PBEsol run on HfSnTi2O8 [P2] finished: theoretical band gap = 3.0 eV
PBE run on HgZnGaSb2 [P2/m], at 4 GPa finished: theoretical band gap = 0.0 eV
GFN1-xTB (tight binding) run on AlB7N8 [Pmm2] (remark: doubtful: it relaxed to a cell whose proportions differ from the given one's by over 8%) finished: theoretical band gap = 0.2 eV
PBE run on NaAg3Li4S4 [P-43m] finished: theoretical band gap = 1.1 eV